Computed values

With r²SCAN+rVV10, we obtain for P6_3/mmc Zr3Al3C5 (0001) on top of C2/c Y2SiO5 (20-1) (remark: this method failed a lab check: work of separation) a work of separation of 1.51 J/m².
With r²SCAN+rVV10, we obtain for Pm-3m SrTl (111) on top of Fm-3m Au (111) a work of separation of 1.97 J/m², a shortest distance across of 2.83 Å and a contact potential of -1.67 eV.